Calculated properties

When CsRh2As2 [I4/mmm] is calculated with r²SCAN, the mean Bader basin volume (Cs) is 34.4 Å³, the mean Bader basin volume (Rh) is 18.7 Å³ and the mean Bader basin volume (As) is 24.1 Å³.
When Ca2Cu4Ga3Sn [P-4m2] is calculated with r²SCAN, the mean Bader basin volume (Ca) is 14.1 Å³, the mean Bader basin volume (Cu) is 17.9 Å³, the mean Bader basin volume (Ga) is 19.5 Å³ and the mean Bader basin volume (Sn) is 24.3 Å³.
We ran r²SCAN on La2Au2Al [C2/m] and found that its mean Bader basin volume (La) is 24.4 Å³, its mean Bader basin volume (Au) is 32.4 Å³ and its mean Bader basin volume (Al) is 12.9 Å³.
We ran r²SCAN on CaYAuS3 [Cmcm] and found that its mean Bader basin volume (Ca) is 14.0 Å³, its mean Bader basin volume (Y) is 14.2 Å³, its mean Bader basin volume (Au) is 21.7 Å³ and its mean Bader basin volume (S) is 26.9 Å³.
We ran r²SCAN+U on K2PuHfO6 [Fm-3m] and found that its mean Bader basin volume (K) is 17.0 Å³, its mean Bader basin volume (Pu) is 13.6 Å³, its mean Bader basin volume (Hf) is 10.0 Å³ and its mean Bader basin volume (O) is 14.2 Å³.
We ran r²SCAN+U+rVV10 on Rb2LiMnBr5 [Cmc21] and found that its mean Bader basin volume (Rb) is 27.8 Å³, its mean Bader basin volume (Li) is 3.8 Å³, its mean Bader basin volume (Mn) is 12.9 Å³ and its mean Bader basin volume (Br) is 40.6 Å³.
When Ti2ZnN [R-3m] is calculated with r²SCAN, the mean Bader basin volume (Ti) is 10.0 Å³, the mean Bader basin volume (Zn) is 20.4 Å³ and the mean Bader basin volume (N) is 11.2 Å³.
When TiMoIr6 [P-6m2] is calculated with r²SCAN, the mean Bader basin volume (Ti) is 8.3 Å³, the mean Bader basin volume (Mo) is 11.5 Å³ and the mean Bader basin volume (Ir) is 15.8 Å³.
When C24H20N2O6 [P-1] is calculated with r²SCAN+rVV10, the mean Bader basin volume (C) is 9.9 Å³, the mean Bader basin volume (H) is 5.2 Å³, the mean Bader basin volume (O) is 16.6 Å³ and the mean Bader basin volume (N) is 14.7 Å³.
When ScMgAgIn [F-43m] is calculated with r²SCAN, the mean Bader basin volume (Sc) is 12.6 Å³, the mean Bader basin volume (Mg) is 6.5 Å³, the mean Bader basin volume (Ag) is 28.9 Å³ and the mean Bader basin volume (In) is 33.3 Å³.
We ran r²SCAN on BaPdGa4 [Pmma] and found that its mean Bader basin volume (Ba) is 27.9 Å³, its mean Bader basin volume (Pd) is 20.6 Å³ and its mean Bader basin volume (Ga) is 20.4 Å³.
When RbZnPS4 [P21/m] is calculated with r²SCAN+rVV10, the mean Bader basin volume (Rb) is 28.4 Å³, the mean Bader basin volume (Zn) is 13.5 Å³, the mean Bader basin volume (P) is 10.2 Å³ and the mean Bader basin volume (S) is 30.9 Å³.